Simulation summary

* a-In–Ga–Zn–O with cation ratio In:Ga:Zn = 3:2:1, Zn atom (bonded to 4 O at 1.94 to 2.24 Å), no defects, quench #4: DFT (r2SCAN) (remark: such values missed their lab check; a learned potential made the glass) quadrupole coupling C_Q of ⁶⁷Zn 17.7 MHz, field-gradient asymmetry η 0.50
* equilibrium in water between reactants [Ge(OH)5]⁻ + C6H6O3 and products [Ge(C6H5O3)(OH)4]⁻ + H2O, ligand, in any protonation state: maltolate: PBE0-D3(BJ)/SMD//B3LYP-D4 with 12 explicit outer waters (remark: not checked against measurements, and ωB97M-V/SMD's mean absolute error on binding constants is 2.5 log units) log10 of the equilibrium constant at 25 °C 8.2
* 4H-SiC, Hg_Si center, 4H polytype, charge -2, on the Si site with 4 C at 1.89 to 1.90 Å, atom: Si with 4 C at 1.81 to 1.91 Å, 3.1 Å from the defect: HSE06 ΔSCF on r2SCAN geometries (remark: such values missed their lab check; the frozen core may make Si's shifts 10 to 20% too large) core-level Si 2p binding-energy shift (relative to the same site in the perfect crystal) -1.00 eV, core-level Si 2p binding-energy shift (relative to the mean over Si's sites in the perfect crystal) -0.98 eV
* zincblende BeO with 50% Zn cation substitution, fully relaxed, single Be24Zn24O48 SQS: DFT-LDA (remark: not checked against measurements) lattice constant a 4.123 Å
* bond scission in SiH4* yielding SiH3* + H* on Si-terminated NbSi2(10-12) after adsorption of an additional 13.7 Si atoms nm⁻², in-plane cell area 1.53 nm²: rev-vdW-DF2 (remark: not checked against measurements; the layer has a lower arrangement that the search missed) reaction energy (each species adsorbed separately) -0.81 eV
* MoF6 adsorbed on aminated monoclinic HfO2(001), with 3.8 bridging NH2 and 3.8 bridging OH per nm², coverage 0.95 per nm², intact: r2SCAN+rVV10 (remark: the surface is metastable, as it has a lower form; at best metastable, as a reacted form is lower in r2SCAN+rVV10) net Bader charge on the adsorbate -0.53 e, vacuum level shift on adsorption 1.21 eV
* loss of one H atom from adsorbed Si2H6 to the Mo(321) surface, leaving SiH3SiH2* and H*, at a chlorine precoverage of 7.2 atoms per nm², in-plane cell area 1.11 nm²: optB88-vdW//rev-vdW-DF2 (remark: the same calculation in rev-vdW-DF2 missed its lab check on clean surfaces' barriers; the layer rearranges into a higher form than its reference, and a lower one may exist) energy of the transition state relative to the gas-phase reactant -0.53 eV
* clean TiN(100) surface, surface Ti atom (bonded to 5 N, and to C of the adsorbate; 0.1 Å above the adsorbate-free surface's top heavy atom) beside the adsorbed product of the step GaEt3 → GaEt2* + Et*, surface coverage 0.86 nm⁻²: RPBE ΔSCF on r2SCAN+rVV10 geometries (remark: its lab check passed, but had no case like this; its calibration, in a metal, may not carry over; the product may have lower forms) core-level Ti 2p3/2 binding energy (from the Fermi level, calibrated to one measured line) 455.01 eV
* SiO2(101) (α-cristobalite, 4.9 single silanols/nm²), band of the O-H stretch of hydrogen-bonded OH bonded to Si (the higher in wavenumber of 2 such; one mode per cell) at the reacting site after the step Hf-O-H* + AlMe3 → Hf-O-AlMe2* + CH4 (earlier: HfCl4 binds at O-H and loses Cl as HCl, then H2O replaces the grafted group's Cl with OH, releasing HCl (three times)), in-plane cell area of 1.6 nm²: DFT (PBEsol) (remark: not checked against measurements; the product may have lower forms; rough, from few k-points) infrared intensity (per cell, summed over both in-plane directions) 1000 km/mol
* cubic BN, Si_i center, lowest-energy structure on the migration pathway: DFT (PBEsol) (remark: a rival form or path lies close; not checked against measurements) relaxation volume (charge +2, Fermi level at the valence band top) 18.3 Å³, relaxation volume (charge +2, Fermi level at the conduction band bottom) 19.2 Å³
* B absorbed interstitially just under the Al-terminated NiAl(100) surface, areal boron concentration 1.5 nm⁻², lowest-energy configuration with the atom 2.15–4.3 Å below the surface: BEEF-vdW on rescaled rev-vdW-DF2 geometries (remark: the same calculation in rev-vdW-DF2 missed its lab check on pure metals; the clean slab may be magnetic; run without spin, though it may be magnetic) absorption energy (B taken from gaseous BH3 minus 3/2 H2, negative if exothermic) 1.58 eV
* amorphous In-Ga oxide (In:Ga = 1:5), O atom (bonded to 1 In and 3 Ga at 1.87 to 2.29 Å), defect-free, quenched sample 8: DFT (r2SCAN) (remark: such values missed their lab check; a learned potential made the glass) quadrupole coupling C_Q of ¹⁷O -3.30 MHz, field-gradient asymmetry η 0.31
* Al(CH3CH(CH2)CH3)2(acac) adsorbed on Al/Cu-terminated η2-CuAl(001) (axes b < c < a), acac: acetylacetonate: r2SCAN+rVV10//rev-vdW-DF2 (remark: the same calculation in rev-vdW-DF2 missed its lab check on binding energies) harmonic free energy of adsorption at 10 Pa (200 °C) -0.95 eV, harmonic free energy of adsorption at 10 Pa (300 °C) -0.61 eV, harmonic free energy of adsorption at 10 Pa (400 °C) -0.27 eV
* clean Ir(111) surface, Cl atom (bonded to Si, and to Ir of the surface) of intact adsorbed SiCl2, surface coverage 0.98 nm⁻²: r2SCAN+rVV10 (remark: at best metastable, as a reacted form is lower) bond length Cl-Si 2.16 Å, bond length Cl-Ir (to the surface) 2.55 Å, height above the adsorbate-free surface's top heavy atom 2.6 Å
* a-In–Ga–Zn–O with cation ratio In:Ga:Zn = 5:1:3, In atom (bonded to 5 O; 3.66 Å from the defect) at interstitial H (charge -1; as H on metal; nearest metals In at 1.8 Å, In at 1.9 Å, Zn at 2.7 Å, Zn at 3.4 Å and In at 3.4 Å): DFT (r2SCAN) (remark: such values missed their lab check, which had only other elements; a learned potential made the glass; usually not the lowest form at this charge; includes a lasting rearrangement of the glass) quadrupole coupling C_Q of ¹¹⁵In -187 MHz, field-gradient asymmetry η 0.86
* an In vacancy near the interface of Al2O3 on cation-terminated In0.5Ga0.5As(001), 3.3 Å into the In0.5Ga0.5As from interface 2, the lower cation-terminated (001) face of In0.5Ga0.5As against Al2O3, at a site bonded to 4 As, Fermi level at the VBM of In0.5Ga0.5As, against tetragonal In: DFT (r2SCAN) (remark: one site in one model; includes a wider rearrangement of the stack; the defect moves or rebonds away from this site; not checked against measurements) formation energy (charge 0) 2.64 eV, formation energy (charge -1) 2.27 eV
* interstitial H in amorphous In-Sn-Zn oxide (In:Sn:Zn = 4:1:1), mean over sites: HISS + transition-state theory with r2SCAN prefactors (remark: a learned potential made the glass; not checked against measurements; only 5 of 18 sites gave a value; in r2SCAN it would probably ionise first at some sites; a larger cell would probably lower r2SCAN's barrier at most sites) log10 of the lowest-barrier hop's rate per second (charge -1, from H on metal to a hydroxyl, at 100 °C) 0.5, log10 of the lowest-barrier hop's rate per second (charge -1, from H on metal to a hydroxyl, at 250 °C) 4.3, log10 of the lowest-barrier hop's rate per second (charge -1, from H on metal to a hydroxyl, at 400 °C) 6.4
* F at the Σ5 (310)[001] symmetric tilt grain boundary in fcc Al, one solute atom per 1.01 nm²: DFT (r2SCAN) (remark: only its sign was checked against measurements) Rice-Wang change in the work of separation per solute atom (negative if embrittling) (solute at its most stable site on either fracture surface) -1.38 eV, change in the work of separation per area (solute at its most stable site on either fracture surface) -0.22 J/m²
* the reaction SiF4* → SiF3* + F* on Si-terminated tetragonal WSi2(112) precovered with 14.5 Si per nm², 1.24 nm² cell: harmonic transition-state theory on RPBE//rev-vdW-DF2 (remark: an adsorbed state may be short-lived; the barrier may be far too high, as the path may not begin at the reactant's lowest pose; the search may have missed a lower arrangement of the layer; DFT didn't follow the whole path) log10 of the forward rate constant in s⁻¹ (200 °C) 0.9, log10 of the forward rate constant in s⁻¹ (300 °C) 2.8, log10 of the forward rate constant in s⁻¹ (400 °C) 4.1
* GaN (10-10) slab with every top Ga bonded to one NH2 and every top N to one H, after swapping 1.0 NH2/nm² for Br, surface area of 0.99 nm² per cell: rev-vdW-DF2//r2SCAN+rVV10 shift of the vacuum level from the unmodified surface (against the potential deep in the slab) 0.42 eV
* bare Ge(100), with buckled dimers (p(2×2)), one impact of a neutral 15 eV Ar atom, incident along the normal, on a line that passes 1.00 Å from Ge 1.6 Å below the top and 1.57 Å from Ge 3.0 Å below the top, slab at 0 K, at the moment of the greatest force on the projectile: r2SCAN molecular dynamics (remark: one trajectory, not a mean) force on the projectile 16.1 eV/Å, distance from the projectile to the nearest Ge atom 1.87 Å, depth of the projectile (below the host's highest atom, negative above it) 0.30 Å, kinetic energy of the projectile 6.40 eV
* isolated Ru adatom on monolayer WS2 under 3% biaxial tensile strain: r2SCAN+rVV10 distance to the nearest S atom (at the easiest hop's saddle) 2.22 Å, height above the clean surface's outermost atom (at the easiest hop's saddle) 1.22 Å, Bader charge (at the easiest hop's saddle) 0.45 e, magnitude of its Hirshfeld spin moment (at the easiest hop's saddle) 1.66 μB
* P-substituted ZnO (P63mc, Zn-site dopant fraction 6.25%, dopant concentration 2.6×10²¹ cm⁻³), periodic array of neutral dopants, undoped r2SCAN lattice, site symmetry m, no SOC: HSE06 on r2SCAN geometries (remark: not checked against measurements) shift of the conduction band edge on doping (aligned at the host's cores) 0.283 eV, spectral weight kept by the conduction band edge 73 %, share of the conduction band edge on P 9.6 %
* HfSiO4 (I41/amd), Zn_Hf center, spin-polarized, total moment 0 μB at charge state 0 and 1 μB at charge state -1, not the lowest-energy structure but a metastable one at charge state -1: DD-r2SCAN (remark: one charge is never the lowest (negative U)) mass-weighted displacement ΔQ between the charge states (0/-1) 6.35 amu^½ Å, largest displacement of an atom between the charge states (0/-1) 0.90 Å